Calculated properties

Q: What does LAK on r2SCAN geometries give for a Ga atom (bonded to 4 O; to 5 O without the defect; 2.28 Å from the defect) at an O vacancy (charge +2; the missing O was bonded to 2 Ga and 1 Zn; nearest metals Ga at 2.3 Å, Zn at 2.3 Å, Ga at 2.4 Å, Ga at 3.1 Å and Ga at 3.4 Å) in amorphous oxide of Ga and Zn in the atomic ratio 2:1 (remark: such values missed their lab check; a learned potential made the glass)?
A: The ⁷¹Ga C_Q is -19.7 MHz.

Q: What does a mean-field microkinetic model on r2SCAN+rVV10//rev-vdW-DF2 (worse than guessing on published processes) give for thermal ALD of TiN on N/Ti-terminated TiN(100) from TiCpCl3, then NH3 (doses: 10 Pa for 2 s then 100 Pa for 10 s, with 5 s purges) (remark: this model missed its lab check; the model lacks some of a nitride's states, so a lack of growth may be false; the model has no sink for the precursor's carbon, so any that stays limits growth; no growth of TiN, with solid C favoured; that may be false, as this functional puts deposition too far uphill)?
A: The net N deposition per ALD cycle at 400 °C is 0.015 atoms/nm² and the net Ti deposition per ALD cycle at 400 °C is 0.015 atoms/nm².

Task: estimate the DD-r2SCAN result for the S_Ge–Ga_Ge complex in diamond-cubic Ge (total magnetic moment 1 μB for q = 0 and 0 μB for q = -1) (remark: it has rearranged away from the named sites; one vibration describes it poorly; such barriers missed their lab check, and real ones can be far lower).
Answer: classical electron trapping barrier from configuration-coordinate potential energy curves, defect charge 0 before capture 0.08 eV

Task: estimate the RPBE result for the V_Al–O_i complex in tetragonal intermetallic Al3Ta in I4/mmm, #139 (vacancy on the 4d Al site of the D0₂₂ structure) (remark: not checked against measurements).
Answer: formation energy relative to the most stable O site in the extreme Al-rich limit, where a native defect has zero formation energy 3.11 eV, formation energy relative to the most stable O site in the extreme Ta-rich limit, where a native defect has zero formation energy 0.55 eV and defect formation energy relative to the lowest-energy O site, with chemical potentials halfway between their extremes 1.77 eV

Q: What does rev-vdW-DF2 give for the reaction H2* → 2 H* on Rh(211) precovered with 2.2 acac per nm² (1.78 nm² cell, acac: acetylacetonate) (remark: this method missed its lab check on clean surfaces' barriers; it may split as it lands)?
A: The ETS − EIS, with the adsorbed reactant as initial state is 0.02 eV.

Q: What does r2SCAN molecular dynamics give for the recoil ejection of HfS3 from the surface of initially bare monoclinic HfO2(-111), then modified (O replaced by S: 5.3 per nm²) (kick along the outward normal to the group HfS3 as a whole with ligands that it shared with its neighbours, which has 3 Hf-O and 5 S-Hf bonds to the surface and whose Hf lies 1.44 Å below the highest atom, 1.31 nm² cell at 0 K, one trajectory after a recoil of 17.5 eV)?
A: The HfS2 desorption angle, measured from the normal as it comes clear is 15 degrees, the parallel kinetic energy E∥ of HfS2 on clearing the surface is 0.09 eV, the rovibrational kinetic energy of HfS2 as it clears the surface is 0.72 eV, the slab KE as the HfS2 fragment clears the surface is 2.90 eV and the displacement of the most displaced slab atom as the departing HfS2 clears the surface is 0.72 Å.

Q: What does TASK on r2SCAN geometries give for MgZnO2 (Pmc2₁) with F replacing 1.56% of the O atoms, a dopant density of 6.6×10²⁰ cm⁻³ (ordered alloy, periodic array of neutral dopants, site beside 2 Mg and 2 Zn, at the undoped r2SCAN lattice, site symmetry m, no spin-orbit coupling) (remark: the same calculation in HSE06 missed its lab check; another form is close in energy, and other methods may prefer it)?
A: The calculated Δ(EC − EV) of the pristine host with the same density n of jellium-compensated electrons is -0.048 eV, the blue shift of the absorption edge of the undoped host at the same electron concentration in jellium is 0.652 eV, the optical mass m_opt with the donors replaced by host atoms and jellium at the same free-electron count is 0.456 mₑ and the Drude plasma frequency of the pristine host with the same electron concentration and a uniform compensating background is 1.41 eV.

Q: What does r2SCAN+rVV10 give for the band of the bend of OH bonded to Si (mixed with the Si-O stretch of OH bonded to Si; motion of the slab's own bonds; 2 modes per cell) at the reacting site after the step O-H* + SiMe3(NMe2) → O-SiMe3* + HNMe2 on Si0.5Ge0.5(100) with OH on the Si atom and H on the Ge atom of every dimer, alternating sides along the row (1.2 nm² supercell) (remark: one random arrangement of the alloy; the product may have lower forms)?
A: The band composition (share of the assigned motion) is 35 %.